{"formula": "La2AgIn8", "sg": "P4/mmm", "case": "nitrogen interstitial (N_{i})", "xc": "DFT-r2SCAN", "interstitial nitrogen binding energy [eV]": -0.26, "volume change on inserting one N atom [Å³]": 7.5, "Δμ_tot of the cell upon incorporation of a single N atom [μ_B]": 0.00}
{"formula": "Y2Pd4Zn3", "sg": "Cmce", "case": "(130) facet", "xc": "DFT-r2SCAN", "work function φ [eV]": 3.72}
{"formula": "CuIn3P2Te2", "sg": "P-4m2", "xc": "a search for surface states (r2SCAN)", "computed band gap of the surface at the semilocal level [eV]": 0.27}
{"formula": "FeZn", "sg": "P4/mmm", "xc": "DFT-r2SCAN", "atomic volume [Å^3/atom]": 12.5}
{"formula": "SrSn2Br6", "sg": "C2/m", "case": "atoms: as cut", "xc": "DD-RSH-CAM", "computed electronic band gap from the dielectric-dependent range-separated hybrid DD-RSH-CAM [eV]": 4.25}
{"formula": "IrPS", "sg": "P213", "xc": "DFT-r2SCAN", "G-modulus [GPa]": 139, "Young's modulus [GPa]": 341}
{"formula": "Si2BAs", "sg": "I-42d", "case": "zinc interstitial (Zn_{i})", "xc": "a hydrogen-like model (on r2SCAN's band mass)", "remark": "a hydrogen-like estimate", "donor energy level below the bottom of the conduction band [eV]": 0.03, "depth of the deepest CTL from the closest band edge [eV]": 0.12}
{"formula": "Sr24Sb7(BO3)8P", "sg": "P-3m1", "xc": "DFT-r2SCAN", "magnetization M [μB/atom]": 0.00}
{"formula": "Y2CuGeBi", "sg": "P63/mmc", "case": "(11-28) facet", "xc": "DFT-r2SCAN", "surface formation energy [J/m^2]": 1.08}
{"formula": "K3Tl(SeO3)2", "sg": "P-3", "xc": "DFT-HSE06", "computed min. direct gap [eV]": 4.67, "computed band-gap energy (incl. SOC) [eV]": 3.94, "density [g/cm3]": 3.98, "energy above the convex hull of competing phases [meV atom⁻¹]": 21}
{"formula": "MgGaAlTe4", "sg": "I-4", "xc": "DFT-r2SCAN", "density [g/cm3]": 4.57, "energy above the convex hull of competing phases [meV atom⁻¹]": 1, "cohesive energy of the solid [eV per atom]": 3.12}
{"formula": "CuCd2InS4", "sg": "I-4", "xc": "r2SCAN+rVV10", "G-modulus [GPa]": 21, "Young's modulus [GPa]": 56}